DFT results

| Compound | Space group | Case | Theory | Remark | Result |
|---|---|---|---|---|---|
| MgAu8Ga2 | P-1 | neutral Ga vacancy, 33-atom cell | HSE06 | - | density of states within about 0.4 eV of the Fermi level 0.214 states/eV per atom |
| TaNb12Sb3 | Pmmm | Ti substituting for Nb (site 3 of 5), 8.33% Ti | r2SCAN | - | density of states within about 0.4 eV of the Fermi level 0.804 states/eV per atom |
| trigonal NbVP | P31m, #157 | W_V center, 1 out of 9 | LDA | - | density of states within about 0.4 eV of the Fermi level 0.576 states/eV per atom |
| tetragonal V3Te2 | I4/mmm, #139 | P_Te center, 1 out of 10 | HSE06+D3(BJ) | - | density of states within about 0.4 eV of the Fermi level 0.551 states/eV per atom |
| tetragonal NiGa4Al | I4/mcm, #140 | In_Ga center, 1 out of 16 | TM | doubtful | density of states within about 0.4 eV of the Fermi level 0.234 states/eV per atom |
| trigonal Hf3Ta2S5Se5 | P3m1, #156 | - | optB88-vdW | - | density of states within about 0.4 eV of the Fermi level 0.323 states/eV per atom |
| Ba2Pd3Ga4Sn | C222 | neutral Ga vacancy (site 1 of 3), 30-atom cell | HSE06 | - | density of states within about 0.4 eV of the Fermi level 0.426 states/eV per atom |
| hexagonal MoNi3 | P6_3/mmc, #194 | W_Mo center, 1 out of 6 | AM05 | - | density of states within about 0.4 eV of the Fermi level 1.066 states/eV per atom |
| monoclinic RuCu8 | C2/m, #12 | - | r2SCAN | - | density of states within about 0.4 eV of the Fermi level 0.660 states/eV per atom |
| TaW5Mo3 | P-1 | Hf substituting for Ta, 1 in 4 | r2SCAN+SOC | - | density of states within about 0.4 eV of the Fermi level 0.400 states/eV per atom |
| RhPt3Al4 | R3 | Zn substituting for Al (next to 6 Al, 5 Pt and 2 Rh), 1 in 16 | r2SCAN | - | density of states within about 0.4 eV of the Fermi level 0.407 states/eV per atom |
| tetragonal Co2ZrSi2 | I4/mmm, #139 | Cd_Co center, 25% Cd-doped | PBEsol | - | density of states within about 0.4 eV of the Fermi level 0.605 states/eV per atom |
| Ta2AlC MAX phase | P63/mmc | Zr substituting for Ta, 2.78% Zr | OFR2 | - | density of states within about 0.4 eV of the Fermi level 0.308 states/eV per atom |
| cubic VAl12 | Im-3, #204 | Ga_Al center, 1 out of 24 | HSE12s+SOC | - | density of states within about 0.4 eV of the Fermi level 0.403 states/eV per atom |
| B2 PdCu | Pm-3m, #221 | Mg_Pd center, 1 out of 16 | r2SCAN+SOC | - | density of states within about 0.4 eV of the Fermi level 0.537 states/eV per atom |
| Cr3Si-type Mo3Al | - | Zn_Mo center, 1 out of 24 | r2SCAN+D3(BJ)-ATM | - | density of states within about 0.4 eV of the Fermi level 0.490 states/eV per atom |
| SrNi2Ge | P63/mmc | neutral Ni vacancy, 32-atom cell | BEEF-vdW | - | density of states within about 0.4 eV of the Fermi level 0.617 states/eV per atom |
| triclinic Pt4Cu3Al3 | P1, #1 | - | r2SCAN+SOC | - | density of states within about 0.4 eV of the Fermi level 0.389 states/eV per atom |
| Mg3Ga | R-3m | - | MS-B86bl | - | density of states within about 0.4 eV of the Fermi level 0.367 states/eV per atom |
| orthorhombic Au2Cu3Zn3 | Pmmm, #47 | neutral C_i center, 32 atoms per supercell | N12 | - | density of states within about 0.4 eV of the Fermi level 0.269 states/eV per atom |
| orthorhombic TaIrSi | Pnma, #62 | - | LDA | - | density of states within about 0.4 eV of the Fermi level 0.322 states/eV per atom |
| cubic Ni3AuO | Pm-3m, #221 | - | SOGGA | - | density of states within about 0.4 eV of the Fermi level 1.441 states/eV per atom |
| tetragonal LaAl3Si | I4mm, #107 | neutral V_La center, 25 atoms per supercell | AM05 | - | density of states within about 0.4 eV of the Fermi level 0.457 states/eV per atom |
| tetragonal Y2Ir3NiAl4 | P-4m2, #115 | neutral Ni_Y center, 30 atoms per supercell | HSE06 | - | density of states within about 0.4 eV of the Fermi level 0.383 states/eV per atom |
| orthorhombic Zr4Ti2BSb2 | Amm2, #38 | - | TM | - | density of states within about 0.4 eV of the Fermi level 0.533 states/eV per atom |
| tetragonal Au3Ag12Cu | P4/mmm, #123 | Pd_Ag center (site 1 of 5), 1 out of 24 | GAM | - | density of states within about 0.4 eV of the Fermi level 0.312 states/eV per atom |
| Cs2NbCl4I2 | I4/mmm | neutral Nb vacancy, 36-atom cell | r2SCAN | - | density of states within about 0.4 eV of the Fermi level 0.622 states/eV per atom |
| TiTaTe | P4/nmm | - | rev-vdW-DF2 | - | density of states within about 0.4 eV of the Fermi level 0.724 states/eV per atom |
| tetragonal Ti2FeCoSb2 | I-42d, #122 | neutral Fe_Co center, 24 atoms per supercell | MS1 | - | density of states within about 0.4 eV of the Fermi level 0.353 states/eV per atom; spin polarisation near the Fermi level -83.09 %; net spin moment of the cell 5 μB; largest spin moment on one atom 1.616 μB |
| hexagonal NbMoAlC | P6_3mc, #186 | neutral V_Al center, 32 atoms per supercell | PBEsol | - | density of states within about 0.4 eV of the Fermi level 0.452 states/eV per atom |
| tetragonal SrGa2Al6 | P4/mmm, #123 | neutral V_Al center (site 3 of 3), 36 atoms per supercell | r2SCAN | doubtful | density of states within about 0.4 eV of the Fermi level 0.378 states/eV per atom |
| Zr2InAl | P4/mmm | - | r2SCAN+D3(BJ) | doubtful: the average over energy may be far from the value at the Fermi level itself, and can even change the other way | density of states within about 0.4 eV of the Fermi level 0.616 states/eV per atom |